Compound  Symmetry  Theory  Bulk elastic modulus [GPa]
Hf4InN  P2/m  DFT (PBEsol)  138
orthorhombic Sn5Si  Cmc2_1  PET-OMat-S (machine-learned potential)  33
monoclinic SrSb2O6  C2/m  DFT (r2SCAN)  92
tetragonal Lu2BiO2  I4/mmm  DFT (PBEsol)  79
tetragonal Ir2CoPt  P4mm  PET-OMat-S (machine-learned potential)  232
rhombohedral SbScO3  R3m  hybrid DFT (HSE06)  86
Mn4VFeGe2N2  I422  PET-OMat-S (machine-learned potential)  102
rhombohedral Ta3V3Si2  R32  DFT (r2SCAN)  202
orthorhombic Ca2PtP  Amm2  DFT (PBEsol)  63
triclinic CuAg3Si2S2Se4  P1  PET-OMAD-S (machine-learned potential)  56
monoclinic Pd10CdNi  C2/m  DFT (PBEsol)  190
monoclinic Cd2Zn2Se3Te  Pm  PET-OMat-S+D3(BJ) (machine-learned potential)  51
monoclinic MgCd3Se2Te2  Cm  DFT (PBEsol)  45
trigonal Ta3Nb2V2N7  P3m1  DFT (PBEsol)  347
tetragonal Hf4ZrBN4  I4/m  PET-MAD-S 1.6 (machine-learned potential)  212
La2Al2PbGe3  P3m1  DFT (r2SCAN)  61